Calculated properties

At the r2SCAN+rVV10 level, Ba₃GaO (Pm-3m, #221) shows a spectral position of the reflectivity minimum of 420 nm and a reflectance at the dip of 29 %.